reaction HCl* → Cl* + H* on Ni-terminated δ-Ni2Si(100) (axes b < a < c) precovered with 5.7 Cl per nm², in-plane cell area 1.05 nm² | harmonic transition-state theory on RPBE//rev-vdW-DF2 (remark: any barrier to entering the layer is left out) | common logarithm of the reaction probability per surface collision from the gas phase at 300 °C, layer blocking not included: -2.6
Sn2 adsorbed on single-layer 1T-HfS2, lowest-energy flat-lying configuration | r2SCAN+rVV10 | smallest Sn-Sn separation within the cluster: 2.96 angstrom | distance to the nearest surface S atom: 2.57 angstrom | sum of the Bader charges of the cluster atoms: 0.89 e | Σm_Hirshfeld over the cluster atoms (spin only): 0.6 Bohr magnetons | cluster/support interaction energy with the isolated cluster kept at its adsorbed geometry (positive for attraction): 1.73 eV